DFT results

Formula, Space group, Case, Theory, Remark, Result
tetragonal CsMnF₄, "P4/n, no. 85", "neutral Vac_F defect (3-fold site), 24-atom cell", DFT-HSE06, -, mean radial displacement of the defect's first coordination shell (positive outward) 0.117 Å; maximum host-atom displacement 2.572 Å
GdBi, Fm-3m, "(001) surface, 12.6 Å film", DFT-HSE06, doubtful: it includes the strain energy of another functional's geometry, surface formation energy 0.49 J m⁻²
tetragonal Ru₂Al₃, "I4/mmm, no. 139", "As_Ru defect, 10% As", HISS, -, N(E) within ~0.4 eV of E_F 0.236 states/eV per atom
NaInTiF6, P312, "Cl substituting for F, 1 in 18", r2SCAN+rVV10, -, substitution energy 2.11 eV
HfSnPtSe₆, -, "Sb_Sn defect in a sheet, 1 in 4", DFT-HSE06, -, theoretical largest energy gap near the Fermi level 0.550 eV; theoretical electronic gap between occupied and empty levels 0.401 eV; total spin moment per cell 1 μB; largest atomic spin magnetic moment 0.114 μB
trigonal HgBi₂, "P-3m1, no. 164", "(10-10) surface plane, 15.6 Å film", DFT-r2SCAN, -, avg. NN distance r_NN 3.013 Å; film thickness measured between the outermost atomic centers 13.82 Å; shortest interatomic contact 2.959 Å
monoclinic Pt₂S₂SeTe, "P2/m, no. 10", "neutral Pt_Te defect, 24-atom cell, from the pure elements", DFT (LDA), doubtful: it includes the strain energy of another functional's geometry, E_form 1.15 eV
monoclinic GeAsSe, "C2/m, no. 12", "atomically thin sheet, 1 layer", HSE06+D3, -, cleavage energy E_cl 0.24 J m⁻²